Within r²SCAN-D4//ωB97X-D3(BJ), the gas-phase dissociative electron attachment e⁻ + Cu(nacnac)(SMe2) → Cu(SMe2) + nacnac⁻ (nacnac: N,N'-dimethyl-2,4-pentanediiminato) (remark: not checked against measurements) is found to have a thermodynamic energy threshold E_thr at 0 K of 2.39 eV.